Relaxed structures from a DFT study of these cases:
- tetrakis(dimethylamido)hafnium adsorbed on a full inhibitor layer of isopropanol (bound by iPrOH + OH* → C3H7O* + H2O; 5.0 per nm²) on amorphous HfO2 with 6.7 OH per nm²
- the reaction Hf(NMe2)4 → HfC8H24N4(H)* (in which the surface's O-H bond parts, with what it took from the surface in brackets; Hf(NMe2)4 = tetrakis(dimethylamido)hafnium) at a full inhibitor layer of isopropanol (bound by iPrOH + OH* → C3H7O* + H2O; 5.0 per nm²) on amorphous HfO2 with 6.7 OH per nm²
- the reaction [C3H7O]* + Hf(NMe2)4 → NMe2* + [C3H7O]Hf(NMe2)3 (Hf(NMe2)4 = tetrakis(dimethylamido)hafnium) at a full inhibitor layer of isopropanol (bound by iPrOH + OH* → C3H7O* + H2O; 5.0 per nm²) on amorphous HfO2 with 6.7 OH per nm²
- the reaction O-H* + Hf(NMe2)4 → O-Hf(NMe2)3* + HNMe2 (Hf(NMe2)4 = tetrakis(dimethylamido)hafnium) at a full inhibitor layer of isopropanol (bound by iPrOH + OH* → C3H7O* + H2O; 5.0 per nm²) on amorphous HfO2 with 6.7 OH per nm²
- tetrakis(dimethylamido)hafnium adsorbed on a full inhibitor layer of isopropanol (bound by iPrOH + OH* → C3H7O* + H2O; 5.0 per nm²), less one molecule per cell, on amorphous HfO2 with 6.7 OH per nm²
- the reaction Hf(NMe2)4 → HfC8H24N4(H)* (in which the surface's O-H bond parts, with what it took from the surface in brackets; Hf(NMe2)4 = tetrakis(dimethylamido)hafnium) at a full inhibitor layer of isopropanol (bound by iPrOH + OH* → C3H7O* + H2O; 5.0 per nm²), less one molecule per cell, on amorphous HfO2 with 6.7 OH per nm²
- the reaction O-H* + Hf(NMe2)4 → O-Hf(NMe2)3* + HNMe2 (Hf(NMe2)4 = tetrakis(dimethylamido)hafnium) at a full inhibitor layer of isopropanol (bound by iPrOH + OH* → C3H7O* + H2O; 5.0 per nm²), less one molecule per cell, on amorphous HfO2 with 6.7 OH per nm²
- the reaction [C3H7O]* + Hf(NMe2)4 → NMe2* + [C3H7O]Hf(NMe2)3 (Hf(NMe2)4 = tetrakis(dimethylamido)hafnium) at a full inhibitor layer of isopropanol (bound by iPrOH + OH* → C3H7O* + H2O; 5.0 per nm²), less one molecule per cell, on amorphous HfO2 with 6.7 OH per nm²

They can include metastable forms and reference structures, such as a clean host or a free molecule. Learned potentials proposed many of the starting structures, and made any amorphous part.

A slab (C23H68Hf29N4O63), relaxed in r2SCAN+rVV10 with the first 49 atoms held:
187
Lattice="11.0452 0 0 -0.3012 10.8186 0 0 0 35" pbc="T T F"
H 3.936 6.808 6
O 4.147 7.473 6.655
H 0.503 1.544 7.021
H 2.618 3.776 7.005
O 1.034 0.885 7.479
O 1.971 3.436 7.627
H 6.892 8.544 7.691
O 1.544 9.102 7.87
O 9.528 8.735 8.066
Hf 3.057 7.979 8.209
H 4.377 10.627 8.22
O 2.018 6.307 8.3
O 4.565 9.685 8.311
O 6.901 8.257 8.61
Hf -0.088 9.996 8.559
O 10.165 4.413 8.75
Hf 2.333 1.742 8.914
O 4.261 1.958 8.916
Hf 1.026 4.792 8.981
H 6.879 6.044 8.958
O 9.872 0.572 9.287
O 6.962 5.309 9.578
O 7.571 2.533 9.751
Hf 8.725 8.243 9.782
O 1.72 0.124 9.932
Hf 5.617 9.168 10.042
O 1.548 3.061 10.13
Hf 8.717 4.309 10.109
O 3.958 7.954 10.117
Hf 5.618 2.347 10.356
O 9.403 6.454 10.389
O 10.53 9.066 10.431
O 5.564 0.263 10.567
Hf 8.797 1.012 10.78
O 7.66 9.826 10.836
O 0.983 5.385 10.872
O 5.046 4.194 10.951
O 6.887 7.56 10.973
O 9.74 2.813 11.216
Hf 6.206 5.764 11.69
O 1.466 8.172 11.661
Hf 0.733 10.249 11.7
Hf -0.152 6.857 11.828
Hf 0.517 3.438 11.92
O 7.726 4.499 11.956
O 4.279 2.079 12.061
O 6.846 1.814 12.203
Hf 3.387 7.977 12.179
O 5.192 9.052 12.168
O 9.968 0.178 12.262
O 1.002 1.49 12.35
O 4.176 6.116 12.357
O 2.789 10.181 12.549
Hf 5.149 0.296 12.631
O 10.267 5.029 12.567
Hf 4.047 3.96 12.83
O 9.403 8.111 12.788
Hf 7.374 8.678 12.751
O 2.079 4.002 13.165
O 6.756 6.878 13.474
O 6.702 10.461 13.473
Hf 7.456 3.152 13.597
O 5.791 4.318 13.67
O 0.449 9.915 13.726
O 0.401 6.851 13.869
Hf 10.785 1.07 13.987
O -0.054 3.149 14.193
O 3.024 8.113 14.243
O 8.854 1.757 14.276
O 4.444 0.093 14.527
Hf 10.234 5.133 14.543
Hf 10.152 8.618 14.727
Hf 2.249 10.083 14.766
O 3.857 2.788 14.922
O 8.282 4.703 14.86
O 7.914 8.75 14.864
O 6.535 1.883 15.044
Hf 7.892 0.155 15.12
O 1.549 1.214 15.096
Hf 1.871 3.33 15.135
H 5.683 5.026 15.106
O 3.224 5.204 15.19
Hf 1.902 6.788 15.317
Hf 7.496 6.66 15.406
O 9.608 10.53 15.383
O 9.518 6.827 15.53
O 0.746 5.035 15.776
O 0.968 8.6 15.819
Hf 4.85 1.439 15.981
O 5.804 5.485 16.006
O 3.147 10.704 16.715
O 6.181 10.773 16.658
Hf 4.113 4.86 17.039
H 5.957 9.882 16.955
H 10.704 3.237 17.093
O 2.449 3.475 17.216
O 2.746 6.565 17.209
O 7.432 7.402 17.267
H 9.159 8.531 17.335
H 7.547 3.952 17.353
O 5.132 2.922 17.51
H 7.883 2.23 17.553
H 0.67 10.686 17.612
H 0.479 1.764 17.657
C 0.214 2.788 17.919
H 9.711 6.184 17.95
H 2.679 7.091 18.007
C 8.487 7.971 18.014
C 7.51 3.124 18.062
H 1.198 9.102 18.13
C 2.785 10.584 18.094
H 3.771 8.676 18.199
C 1.464 3.581 18.269
H 1.189 4.642 18.348
C 1.335 10.17 18.304
H 3.225 0.758 18.543
C 6.104 2.909 18.592
H 7.377 9.75 18.572
H 6.534 5.722 18.697
C 9.319 6.886 18.689
H 6.313 0.775 18.849
H 10.589 2.757 18.78
C 3.727 9.603 18.778
H 8.184 3.345 18.893
H 4.742 9.989 18.855
N 4.445 5.558 18.98
C 7.978 8.971 19.043
H 5.832 3.739 19.239
H 10.165 7.329 19.223
H 1.034 10.402 19.329
C 5.997 1.646 19.421
C 5.762 5.985 19.418
H 8.707 6.337 19.412
H 5.798 7.078 19.519
H 8.822 9.456 19.541
H 2.081 2.003 19.612
C 2.052 3.094 19.585
H 2.446 5.806 19.63
H 3.063 3.475 19.73
H 4.976 1.499 19.78
H 7.372 8.473 19.802
H 3.38 9.377 19.789
C 3.47 6.026 19.94
H 3.551 7.108 20.129
H 6.651 1.73 20.293
H 1.431 3.435 20.417
H 6.03 5.559 20.4
H 1.21 8.049 20.727
H 3.608 5.532 20.916
H 0.485 5.665 21.255
H 5.641 8.582 21.324
H 10.732 8.691 21.368
H 4.761 3.265 21.531
C 0.704 8.391 21.634
H 9.987 6.265 21.885
H 4.029 8.843 22.008
H 1.236 9.263 22.018
C -0.023 6.037 22.149
C 5.071 8.635 22.263
H 5.898 4.328 22.374
C 5.07 3.631 22.522
H 2.479 2.927 22.555
H 7.182 6.956 22.565
C 0.688 7.277 22.669
H 5.459 9.497 22.829
H -0.023 5.248 22.903
O 2.009 6.965 23.031
N 5.166 7.411 23.023
H 5.452 2.766 23.085
N 3.981 4.276 23.216
C 6.525 7.125 23.433
C 2.886 3.364 23.48
H 0.163 7.635 23.567
Hf 3.659 6.224 23.696
H 2.063 3.878 23.992
H 6.961 7.947 24.022
H 3.197 2.533 24.13
H 6.565 6.223 24.054
H 3.323 8.344 25.638
N 3.688 6.274 25.734
H 4.064 4.263 26.178
C 3.477 7.553 26.381
C 3.909 5.214 26.691
H 2.592 7.542 27.036
H 4.339 7.849 26.999
H 4.796 5.407 27.315
H 3.056 5.096 27.376

A slab (C14H43Hf28NO62), relaxed in r2SCAN+rVV10 with the first 49 atoms held:
148
Lattice="11.0452 0 0 -0.3012 10.8186 0 0 0 35" pbc="T T F"
H 3.936 6.808 6
O 4.147 7.473 6.655
H 0.503 1.544 7.021
H 2.618 3.776 7.005
O 1.034 0.885 7.479
O 1.971 3.436 7.627
H 6.892 8.544 7.691
O 1.544 9.102 7.869
O 9.528 8.735 8.066
Hf 3.057 7.979 8.209
H 4.377 10.627 8.22
O 2.018 6.307 8.3
O 4.565 9.685 8.311
O 6.901 8.257 8.61
Hf -0.088 9.996 8.559
O 10.165 4.413 8.75
Hf 2.333 1.742 8.914
O 4.261 1.958 8.916
Hf 1.026 4.792 8.981
H 6.879 6.044 8.958
O 9.872 0.572 9.287
O 6.962 5.309 9.578
O 7.571 2.533 9.751
Hf 8.725 8.243 9.782
O 1.72 0.124 9.932
Hf 5.617 9.168 10.042
O 1.548 3.061 10.13
Hf 8.717 4.309 10.109
O 3.958 7.954 10.117
Hf 5.618 2.347 10.356
O 9.403 6.454 10.389
O 10.53 9.066 10.431
O 5.564 0.263 10.567
Hf 8.797 1.012 10.78
O 7.66 9.826 10.836
O 0.983 5.385 10.872
O 5.046 4.194 10.951
O 6.887 7.56 10.973
O 9.74 2.813 11.216
Hf 6.206 5.764 11.69
O 1.466 8.172 11.661
Hf 0.733 10.249 11.7
Hf -0.152 6.857 11.828
Hf 0.517 3.438 11.92
O 7.726 4.499 11.956
O 4.279 2.079 12.061
O 6.846 1.814 12.203
Hf 3.387 7.977 12.179
O 5.192 9.052 12.168
O 9.968 0.178 12.262
O 0.999 1.491 12.35
O 4.176 6.114 12.357
O 2.788 10.183 12.545
Hf 5.147 0.294 12.63
O 10.27 5.028 12.569
Hf 7.375 8.679 12.749
Hf 4.043 3.964 12.829
O 9.405 8.109 12.786
O 2.078 3.987 13.168
O 6.753 6.878 13.474
O 6.703 10.462 13.468
Hf 7.459 3.148 13.598
O 5.789 4.308 13.669
O 0.449 9.915 13.728
O 0.405 6.856 13.869
Hf 10.787 1.074 13.989
O -0.055 3.155 14.213
O 3.022 8.111 14.237
O 8.855 1.756 14.272
O 4.449 0.065 14.53
Hf 10.239 5.137 14.544
Hf 10.153 8.616 14.725
Hf 2.245 10.076 14.768
O 8.288 4.701 14.855
O 7.919 8.753 14.855
O 6.534 1.874 15.046
O 3.857 2.78 14.961
Hf 7.894 0.152 15.115
O 1.547 1.222 15.094
H 5.714 4.994 15.077
Hf 1.871 3.338 15.152
O 3.229 5.188 15.17
Hf 1.918 6.787 15.323
Hf 7.496 6.66 15.404
O 9.611 10.53 15.382
O 9.516 6.829 15.535
O 0.755 5.059 15.78
O 0.976 8.594 15.823
Hf 4.851 1.408 15.984
O 5.831 5.448 15.985
O 6.181 10.747 16.649
O 3.106 10.694 16.712
H 5.985 9.847 16.94
Hf 4.149 4.834 17.014
O 2.422 3.512 17.238
H 10.676 3.534 17.22
O 2.843 6.576 17.185
H 0.858 0.278 17.319
O 7.408 7.431 17.252
H 9.129 8.567 17.318
H 7.586 3.693 17.438
O 5.108 2.874 17.522
H 7.798 1.954 17.687
H 0.255 2.029 17.935
H 2.936 7.174 17.927
H 9.672 6.218 17.951
C 8.458 8.01 18
H 0.834 9.489 17.963
C 2.573 10.77 18.042
C 0.146 3.103 18.079
C 1.07 10.543 18.104
C 7.468 2.883 18.161
C 1.495 3.757 18.323
H 3.088 0.966 18.404
H 1.339 4.842 18.371
H 7.386 9.823 18.532
C 6.03 2.773 18.639
H 6.665 5.485 18.631
C 9.297 6.935 18.684
H 2.898 8.768 18.717
H 4.358 9.768 18.805
H 5.988 0.621 18.854
N 4.572 5.559 18.933
C 3.277 9.766 18.941
H 8.124 3.073 19.013
H 10.555 3.263 18.951
C 7.943 9.022 19.016
H 0.991 0.047 19.077
H 10.157 7.386 19.187
H 5.8 3.612 19.287
C 5.787 1.513 19.445
C 5.934 5.817 19.366
H 8.701 6.405 19.43
H 6.098 6.893 19.493
H 8.785 9.476 19.545
C 2.095 3.26 19.631
H 2.049 2.172 19.684
H 3.136 3.573 19.728
H 2.631 6.008 19.65
H 4.763 1.48 19.819
H 7.296 8.544 19.754
C 3.682 6.13 19.921
H 3.059 9.966 19.993
H 3.877 7.203 20.084
H 6.463 1.498 20.304
H 6.161 5.334 20.333
H 1.533 3.663 20.476
H 3.816 5.644 20.901

A molecule (C9H25HfN3O), relaxed in r2SCAN+rVV10:
39
C9H25HfN3O
C -2.052 2.306 -1.778
C -1.879 2.26 -0.268
C -1.113 3.466 0.255
O -1.215 1.08 0.098
H -1.073 2.322 -2.263
H -2.593 1.425 -2.126
H -2.604 3.197 -2.084
H -2.874 2.245 0.201
H -0.983 3.394 1.335
H -0.125 3.509 -0.209
H -1.642 4.394 0.029
Hf 0.056 -0.374 0.209
C -1.059 -1.763 -2.171
N 0.192 -1.372 -1.553
C 1.333 -1.697 -2.378
H -1.108 -2.849 -2.34
H -1.91 -1.496 -1.534
H -1.212 -1.271 -3.144
H 2.256 -1.379 -1.891
H 1.278 -1.207 -3.362
H 1.403 -2.779 -2.562
C 2.425 1.339 -0.217
N 1.923 0.286 0.643
C 2.838 -0.025 1.717
H 1.716 1.553 -1.027
H 3.378 1.058 -0.691
H 2.591 2.279 0.329
H 2.426 -0.813 2.348
H 3.809 -0.37 1.332
H 3.036 0.853 2.351
C -0.988 -1.154 2.909
N -0.496 -1.689 1.654
C -0.575 -3.132 1.612
H -0.94 -0.06 2.911
H -2.035 -1.437 3.095
H -0.394 -1.511 3.763
H -0.217 -3.504 0.65
H 0.036 -3.593 2.402
H -1.607 -3.488 1.753
